crystal; system; theory; remark; result; observed
hexagonal La2O3; rhenium substituting for lanthanum; r²SCAN; -; "nearest-neighbour Re–O distance, charge state 0 1.93 Å; off-center displacement of Re (charge state 0) 1.02 Å; nearest-neighbour Re–O distance, charge state -1 2.02 Å; off-center displacement of Re (charge state -1) 1.05 Å; nearest-neighbour Re–O distance, charge state -2 2.02 Å; off-center displacement of Re (charge state -2) 1.16 Å"; -
isolated neutral P–Mo atom pair; lowest-lying state found, measured from the free-atom dissociation limit; scalar-relativistic LDA; not checked against measurements; "V(r = 1.8 Å) -3.189 eV; V(r = 2 Å) -4.635 eV"; -
fluorinated anatase TiO2(101) surface bearing 10.3 F per nm²; reaction Ti* + 4 F* + 4 Sn(acac)2(g) → Ti vacancy + Ti(acac)4(g) + 4 SnF(acac)(g) at a top Ti atom (originally bonded to 4 O and 2 F), 1.16 nm² supercell; HSE06-D3(BJ)//r2SCAN+rVV10; r2SCAN+rVV10 missed its lab check on which materials etch; ΔE_rxn per atom removed (overall reaction) 4.38 eV; -
interstitial H near the interface of amorphous HfO2 on amorphous InGa3Zn2O8; 1.4 Å into the amorphous InGa3Zn2O8 from interface 1, bonded to 1 O at charge +1, bonded to 1 In + 1 Zn at charge -1; HISS; "one site in one model; shallow levels aren't counted"; lowest-formation-energy charge state across the whole amorphous InGa3Zn2O8 band gap 1 e; -
wurtzite-type GaN with dysprosium substituted on 16.7% of the cation sites; zero stress, one Ga40Dy8N48 special quasirandom structure (SQS); r²SCAN; not checked against measurements; thickness-extensional coupling factor squared, k_t² 4.3 %; -
monoclinic HfO2; ruthenium substituting for hafnium, charge -2, atom: O with 3 Hf at 2.11 to 2.20 Å and 1 Ru at 2.34 Å, 2.3 Å from the defect; HSE06 ΔSCF on r2SCAN geometries; such values missed their lab check; "O 1s XPS chemical shift vs. the equivalent site in the defect-free crystal -0.96 eV; O 1s core-level shift with respect to the site-averaged pristine bulk value -0.70 eV"; -
BH2N(C(CH3)(NCH3))(CH3)/Rh(111); -; optB88-vdW//rev-vdW-DF2; the same calculation in rev-vdW-DF2 missed its lab check; "adsorption energy (negative values indicate binding) -2.69 eV; formation energy ΔE_f with respect to gaseous BH3, NH3, CH4 and H2 0.40 eV"; -
gas-phase reaction AsH2(OH) → AsH + H2O; -; transition-state theory on r2SCAN-D4//PBE0-D3(BJ); "not checked against measurements; the products need a change of spin"; "log10 k_uni (s⁻¹) in the high-pressure limit at 200 °C -9.4; log10 k_uni (s⁻¹) in the high-pressure limit at 300 °C -5.4; log10 k_uni (s⁻¹) in the high-pressure limit at 400 °C -2.6"; -
the aqueous cleavage of the Si-Si bond of SiH2(OH)-SiF3 (a cluster model of silicon) by OH⁻; 3 further explicit waters, etchant at 1 mol/L, an alternative to the lowest path found, direct path with no adduct; DLPNO-CCSD(T)/CBS//B3LYP-D4 plus ωB97M-V/SMD solvation; this method missed its lab check; maximum Gibbs energy rise from the reactants or any minimum to a later transition state at 25 °C 66.4 kJ/mol; -
EtSH adsorbed on bare wurtzite ZnO(10-10); molecular adsorption, coverage 0.75 nm⁻²; ωB97M-V//r2SCAN+rVV10; "not checked against measurements; at best metastable, as a reacted form is lower in r2SCAN+rVV10"; E_ads (negative for stable adsorption) -1.16 eV; -
tetragonal (P42/nmc) ZrO2 with Al on 6.25% of the cation sites, compensating vacancies on 1.56% of the O sites and uncompensated vacancies on 3.12% of the O sites; stress-free, one quasi-random Zr30Al2O61 cell; r2SCAN+rVV10; -; "mean Bader net atomic charge on aluminum 2.58 e; mean Bader net atomic charge on zirconium 2.61 e; mean Bader net atomic charge on oxygen -1.37 e"; -
[Ca(H2O)9]²⁺ + C3H2O4²⁻ = [Ca(C3H2O4)(H2O)7] + 2 H2O (aqueous); ligand, in any protonation state: malonate; ωB97M-V/SMD//B3LYP-D4 with no outer waters; "this method missed its lab check; the method's mean absolute error on like measurements is 8.1 log units"; "log10 of the complex formation constant at 25 °C 10.4; standard Gibbs free energy of reaction at 25 °C -59.2 kJ/mol"; -
gas-phase dissociative electron attachment e⁻ + InMePh → InPh⁻ + CH3; -; B2GP-PLYP-D3(BJ)//ωB97X-D3(BJ); not checked against measurements; thermochemical reaction threshold ΔE(0 K) 0.58 eV; -
L21 Cu2HfAl; -; PBEsol; -; a-axis lattice constant 6.138 Å; a = 6.172 Å (L2_1 (Heusler))
Mo(OH)Cl4(ads) → MoCl4(ads) + OH(ads) on Mo3Si(110) with Si termination; -; rev-vdW-DF2; -; "Mo–O distance in the transition state, breaking bond 3.07 Å; ν_imag of the transition state (magnitude, slab frozen) 103 cm^-1; q_Bader(ads) at the TS -1.92 e; ZPE difference between transition state and initial state -0.03 eV"; -
isolated neutral Ca–Ge atom pair; lowest-lying electronic state obtained; scalar-relativistic r2SCAN; -; "highest occupied one-electron energy level at an internuclear separation of 1.8 Å -3.18 eV; highest occupied one-electron energy level at an internuclear separation of 2 Å -3.48 eV; highest occupied one-electron energy level at an internuclear separation of 2.2 Å -3.61 eV; highest occupied one-electron energy level at an internuclear separation of 2.4 Å -3.78 eV"; -
polar orthorhombic (Pca21) Hf0.5Zr0.5O2 with Mg on 3.12% of the cation sites and compensating vacancies on 1.56% of the O sites; (111) epitaxial film, biaxial strain of 0%, alloy modelled by one Zr16Hf15MgO63 SQS, spatially uniform switching by oxygen transit through the metal planes, via Pbcm; PBEsol; "the same calculation in r2SCAN+rVV10 missed its lab check; real films switch at far lower fields"; "intrinsic switching field from the maximum slope of the energy path, forward 16.5 MV/cm; intrinsic coercive field for backward switching, from the steepest slope of the energy path 16.0 MV/cm"; -
gas-phase DEA reaction GaHF + e⁻ → GaH + F⁻; -; PBE0-D3(BJ)//ωB97X-D3(BJ); not checked against measurements; thermochemical reaction threshold ΔE(0 K) 0.78 eV; -
Co(0001) (clean surface); "reaction MoO2Cl2 → MoOCl2* + O* at a full inhibitor layer of (dimethylamino)trimethylsilane (bound by SiMe3(NMe2) → SiC5H14N* + ½ H2; 2.0 per nm²), surface cell area 1.47 nm²"; r2SCAN+rVV10; not checked against measurements; adsorbed-product state energy with respect to the isolated reactants -1.84 eV; -
wurtzite-type AlN with erbium substituted on 33.3% of the cation sites; unstressed single-domain crystal, disorder represented by a single Al32Er16N48 quasirandom cell; LDA; not checked against measurements; "elastic modulus C11 266 GPa; elastic modulus C12 141 GPa; elastic modulus C13 130 GPa; elastic modulus C33 221 GPa; elastic modulus C44 79 GPa"; -
breaking of the silicon-silicon bond in SiH2F-SiH3 (a molecular model of silicon) by the HF2⁻ ion in water; microsolvated by 3 extra waters, 1 mol/L etchant, associative route; B3LYP-D4/C-PCM; this method missed its lab check; free energy rise between the two structures that determine the ωB97M-V barrier (25 °C) 93.8 kJ/mol; -
amorphous phase of In-Ga-Zn-O with 2:1:2 cation stoichiometry; "O atom (of a hydroxyl; neighbours In at 2.16 Å (which has 6 O), In at 2.31 Å (6 O); H at 0.969 Å; 0.97 Å from the defect) at interstitial H (charge +1; as a hydroxyl; nearest metals In at 2.6 Å, In at 2.7 Å, Zn at 2.7 Å, Zn at 2.8 Å and Zn at 3.0 Å)"; r²SCAN; "not checked against measurements; a learned potential made the glass; without the cell's charged background, about 0.2 eV higher per unit of positive charge; with the core hole its sign may differ"; "initial-state O 1s core-level shift (CLS) from the mean O binding energy in the defect-free film 0.66 eV; initial-state O 1s core-level binding energy shift relative to the same atom in the defect-free structure 1.29 eV"; -
amorphous SiO2 surface with an OH density of 4.1 nm⁻²; "reaction WF6 → WF5* + F* at a full inhibitor layer of acetic acid (bound by AcOH + OH* → C2H3O2* + H2O; 3.4 per nm²), 1.45 nm² periodic slab, gas held at 10 Pa"; transition-state theory on ωB97M-V//r2SCAN+rVV10; "not checked against measurements; one patch of a glass that a learned potential made; the slab has a lower form; with estimated vibrations"; log10 k_fwd (k_fwd in s⁻¹, adsorbed reactant) at 400 °C 3.4; -
Pt(MeCp)Me3 adsorbed on Si(100)-(2×1), with one H on each dimer atom; molecular adsorption, coverage 0.85 nm⁻²; r2SCAN+rVV10; -; "adsorbate charge state from Bader charge analysis (net charge, electron gain negative) -0.01 e; change in vacuum level on adsorption -0.17 eV"; -